First-principles data

| Formula | Symmetry | Case | Method | Distance from zirconium to the furthest atom in its first coordination sphere [angstrom] | out-of-plane strain ε⊥ for the (001) orientation [%] |
|---|---|---|---|---|---|
| HfZr2TiO8 | Pm | +1.2% (001) biaxial strain | PBEsol | 2.319 | -1.004 |